First-principles data

| compound | space group | theory | result | measured |
|---|---|---|---|---|
| V₂C | Fd3̄m, no. 227 | r2SCAN | ΔEf -0.47 eV atom⁻¹ | V2C (phase not stated): formation enthalpy = -147.28 kJ/mol (298 K) |
| ordered AlAs₀.₂₅Sb₀.₇₅ | Cmmm, no. 65 | LDA | volume 20.4 Å³ per atom | - |